Computed values

Within HSE06 (partly with r2SCAN force constants) + T-matrix and Boltzmann transport, P on the O site in monoclinic HfO2 (threefold O site, charge -1, P relaxed off the site, no free-carrier scattering, 1e20 defects/cm³, averaged over directions) (remark: the same calculation in r2SCAN missed its lab check on dopants that give free carriers; the defect's scattering is probably a little low; the host's anharmonic force constants fit less well than usual) is found to have a LTC at 300 K with a 20 nm boundary MFP of 4.46 W m-1 K-1, a LTC at 300 K with a 100 nm boundary MFP of 6.49 W m-1 K-1 and a LTC at 300 K with a 1000 nm boundary MFP of 8.87 W m-1 K-1.
a 5-atom Bi cluster on bare CoSi2(111), ending in a Si-Co-Si trilayer (lowest heaped or upright form) was studied in r2SCAN+rVV10, where its shortest intracluster Bi–Bi distance equals 3.05 Å, its shortest distance to a surface Co atom equals 2.67 Å, its Bader charge transfer from the cluster to the support (positive when the cluster loses electrons) equals 0.66 e, its net Hirshfeld spin moment of the cluster equals 0.0 Bohr magnetons and its E_adh (vs. isolated cluster at its as-adsorbed geometry, positive if bound) equals 9.58 eV.
Phosphorus atoms randomly occupying aluminum lattice sites in RuAl [No. 221] (2.8 per 100 lattice sites, or 6% of the Al sites) was studied in GGA-PBEsol, where its smallest nearest-neighbour separation between phosphorus atoms equals 3.16 Å, its shortest P–Al distance equals 2.93 Å, its shortest P–Ru distance equals 2.41 Å, its smallest nearest-neighbour separation between aluminum atoms equals 2.83 Å, its shortest Al–Ru distance equals 2.50 Å and its smallest nearest-neighbour separation between ruthenium atoms equals 2.75 Å.
Within PBEsol ΔSCF on HSE06 geometries, a C atom (bonded to 4 Si at 1.91 to 1.94 Å; 3.1 Å from the defect's centre; 0.5 Å into the 4H-SiC from the interface at the C face (000-1) of 4H-SiC) at a C dangling bond (backed by three Si) with N in place of the C (charge 0; 0.9 Å into the 4H-SiC from the interface at the C face (000-1) of 4H-SiC) in a stack of SiO2 on the polar faces of 4H-SiC (remark: atoms' shifts narrowly missed their lab check; one small model of the interface) is found to have a defect-induced shift in the C 1s binding energy of the same atom of 0.10 eV, a C 1s core-level shift in the initial-state approximation, with respect to the same atom in the absence of the defect of 0.12 eV and a contribution of final-state screening to the carbon 1s XPS shift compared with the same atom without the defect of -0.02 eV.
Within LDA, monoclinic (P21/c) HfO2 with Y on 6.25% of the cation sites and compensating vacancies on 1.56% of the O sites (clamped to the polar phase's (111) plane at +2% biaxial strain, in its own lowest orientation, one quasi-random Hf30Y2O63 cell) (remark: not checked against measurements) is found to have a ΔE vs. polar Pca21 film of -9.4 meV per formula unit.
S on N's site next to a vacancy of N in wurtzite GaN [P63mc] (charge +1, spin 1/2, about C1 symmetry, nucleus: Ga with 4 N at 1.94 to 1.95 Å, 5.46 Å from the atom with the most spin) was studied in DD-PBE0 on HSE06 geometries (remark: the isotropic part lacks core polarization), where its isotropic hyperfine parameter a(⁶⁹Ga) equals 48.3 MHz and its b(⁶⁹Ga) (axial hf term, A∥ = a + 2b) equals 2.02 MHz.
Within r2SCAN-D4//rev-vdW-DF2, solid Cr(thd)3 (molecular crystal, space group C2/c, 4 formula units per primitive cell, hypothetical packing copied from the Sc analogue, an ordered model of a disordered crystal) (remark: the same calculation in rev-vdW-DF2 missed its lab check on differences between like compounds) is found to have a vibrationless sublimation energy Δ_subE at 0 K of 130.7 kJ/mol, an enthalpy of sublimation at 298 K, estimated as the static sublimation energy minus 2RT of 125.8 kJ/mol and a D4 term of the sublimation energy excluding zero-point and thermal effects of 107.3 kJ/mol.
Within one-shot HSE06 on r2SCAN+rVV10 orbitals and geometries, a freestanding (110)-oriented rutile SnO2 (P42/mnm) film 2 cation layers thick (bare) (remark: this method missed its lab check; the k-mesh can miss a band edge) is found to have an ionisation energy from the bulk band edge (mean of both faces) of 9.20 eV.